Computed values

| compound | space group | theory | average nearest-neighbor distance around Ag (CN = 15) [Å] |
|---|---|---|---|
| AgNi3In | C2/m | DFT (PBEsol) | 2.837 |